Simulation summary

[PBEsol+DMFT] PtIrFeCr (space group No. 25), 2:2 superlattice (remark: not the ground state): largest local d moment surviving at long times in the paramagnet = 3.608 μB, largest instantaneous d-shell moment m_inst = 3.830 μB
[PBEsol+DMFT] Ti6O (space group P-31m): largest local d moment surviving at long times in the paramagnet = 0.113 μB, largest instantaneous d-shell moment m_inst = 1.646 μB, effective mass enhancement = 1.237
[PBEsol+DMFT] CoNiPt2 (space group Pmmm), 2 + 2 superlattice: largest local d moment surviving at long times in the paramagnet = 1.217 μB, largest instantaneous d-shell moment m_inst = 1.772 μB, effective mass enhancement = 2.284
[PBEsol+DMFT] Ru4Cu (space group No. 12): largest local d moment surviving at long times in the paramagnet = 0.153 μB, largest instantaneous d-shell moment m_inst = 1.599 μB, effective mass enhancement = 1.228
[PBEsol+DMFT] Co2GaGe (space group Fm-3m): largest local d moment surviving at long times in the paramagnet = 0.341 μB, largest instantaneous d-shell moment m_inst = 1.371 μB, effective mass enhancement = 1.646
[PBEsol+DMFT] Co2TiSi (space group No. 225): largest local d moment surviving at long times in the paramagnet = 0.432 μB, largest instantaneous d-shell moment m_inst = 1.415 μB, effective mass enhancement = 1.751
[PBEsol+DMFT] CdPd3 (space group No. 194): largest local d moment surviving at long times in the paramagnet = 0.026 μB, largest instantaneous d-shell moment m_inst = 0.531 μB, effective mass enhancement = 1.045
[PBEsol+DMFT] Co2FeMnGe2 (space group No. 14), 2:2 superlattice: largest local d moment surviving at long times in the paramagnet = 3.240 μB, largest instantaneous d-shell moment m_inst = 3.453 μB
[PBEsol+DMFT] LaPrCu2O6 (space group R-3), 2 + 2 superlattice: largest local d moment surviving at long times in the paramagnet = 0.120 μB, largest instantaneous d-shell moment m_inst = 0.941 μB, effective mass enhancement = 1.326
[PBEsol+DMFT] TaFeNi2 (space group P4/mmm): largest local d moment surviving at long times in the paramagnet = 0.590 μB, largest instantaneous d-shell moment m_inst = 1.791 μB, effective mass enhancement = 1.621
[PBEsol+DMFT] RuFeSrBaO6 (space group No. 166), 2:2 superlattice: largest local d moment surviving at long times in the paramagnet = 4.628 μB, largest instantaneous d-shell moment m_inst = 4.665 μB
[PBEsol+DMFT] CdCuNiY (space group No. 160): largest local d moment surviving at long times in the paramagnet = 0.072 μB, largest instantaneous d-shell moment m_inst = 0.953 μB, effective mass enhancement = 1.145